Calculated properties

Calculations on cubic LaMg3 [#225] with DFT (PBE) yield a net magnetic moment of 0.00 μB/atom.
With DFT (PBEsol), we obtain for Sr2TiGeO6 [Fm-3m] a density of 5.73 g/cm³.
Calculations on the cation-first Al4PAs3/SiGe3 interface with SiGe3 under +0% strain with DFT (PBEsol) yield a size of the barrier's strain of 0.160 %.
Calculations on monoclinic CsAu(BrO3)4 [#5] with r2SCAN meta-GGA yield a net magnetic moment of 0.00 μB/atom.
With r2SCAN+rVV10, we obtain for rhombohedral LiMgCl3 [#148] a volume of 19.7 Å³/atom.
With r2SCAN meta-GGA, we obtain for the (210) surface plane of orthorhombic YbPtZn [#62] a work function of 3.50 eV.
With BEEF-vdW, we obtain for interstitial H in PrHoAl4 [P6/mmm] (remark: 4f moments left out) a binding energy of one added H atom of 0.15 eV, a volume that one added H atom takes up of 0.8 Å³ and a change of the cell's net moment with one H atom added of 0.00 μB.
With VASP (PBEsol, Makov-Payne), we obtain for a monovacancy in ZrO2 (CN = 4 site, Δμ(O) = −1 eV) a relaxation energy of the first electron of 0.976 eV, an optical depth of the first electron of 2.40 eV, a correlation energy U of 0.334 eV and a binding energy of 0.000 eV.
With our DFT code (r2SCAN), we obtain for SnS with a SnSe content of 10% and lithium doping of 10^18.55 cm⁻³, for a growth temperature of 400 °C and an anion share of 0.85 (remark: an upper limit) a log10 of the compensating charge per cm³ of 12.
Calculations on LuFe2SiC [Cmcm] with r2SCAN meta-GGA yield a net magnetic moment of 0.00 μB/atom.
With r2SCAN meta-GGA, we obtain for trigonal V2Si2O9 [#164] an electronic permittivity by r2SCAN of 2.79.
With DFT (PBE), we obtain for the (001) surface plane of tetragonal BaAg2As2 [#139] a work function of 2.28 eV.
With HSE06 hybrid DFT, we obtain for CsKMg2F6 [P-6m2] a calculated least direct gap of 8.79 eV.
With PBEsol interface lineup with HSE06 bulk band edges including spin-orbit coupling, we obtain for B-type CoSi2/Si (1/3 Al in plane 2, doping 3 × 10²⁰ cm⁻³) an electron barrier of 0.798 eV.
Calculations on orthorhombic NaGaI2 [#63] with r2SCAN+rVV10 yield a net magnetic moment of 0.00 μB/atom.
Calculations on monoclinic K2NaLu3O6 [#12] with HSE06 hybrid DFT yield a calculated least direct gap of 5.28 eV.